DFT results

We ran hybrid DFT (HSE06) on Pt2MoO7 (space group P2_1/c) and found that its calculated energy gap is 1.58 eV.
When AlO(NO3) (space group P2_1) is calculated with hybrid DFT (HSE06), the calculated energy gap is 5.19 eV.
When CaSc2S4 (space group Pnma) is calculated with DFT (r2SCAN), the calculated energy gap is 1.65 eV.
When Ba2MgIrO6 (space group R-3m) is calculated with hybrid DFT (HSE06), the calculated energy gap is 1.90 eV.